First-principles data

* Cd9O2S7 (P2_1): HSE06 with spin-orbit coupling where it matters, over all directions conduction-band effective mass 0.18 mₑ
* BiMgZnInO6 (R3): HSE06 with spin-orbit coupling where it matters, over all directions conduction-band effective mass 0.31 mₑ
* PbGe2O6 (P-31m): HSE06 with spin-orbit coupling where it matters conduction-band effective mass 0.18 mₑ
* AlTe2Br4 (I4/mmm), carriers: electrons: HSE06 with spin-orbit coupling where it matters, over all directions conduction-band effective mass 0.94 mₑ
* TeO3 (R32), carriers: electrons: HSE06 with spin-orbit coupling where it matters, over all directions conduction-band effective mass 0.38 mₑ
* MgIn2GeN4 (I-42m): HSE06 with spin-orbit coupling where it matters, over all directions conduction-band effective mass 0.18 mₑ
* CdIn2GeN4 (I-42m): HSE06 with spin-orbit coupling where it matters, over all directions conduction-band effective mass 0.12 mₑ
* PbHg3CdZn4Sn3O16 (P1), carriers: electrons: HSE06 with spin-orbit coupling where it matters, over all directions conduction-band effective mass 0.21 mₑ
* In4GaN5 (Cmc2_1): HSE06 with spin-orbit coupling where it matters, over all directions conduction-band effective mass 0.10 mₑ
* CdGeN2 (Pna21), carriers: electrons: HSE06 with spin-orbit coupling where it matters conduction-band effective mass 0.19 mₑ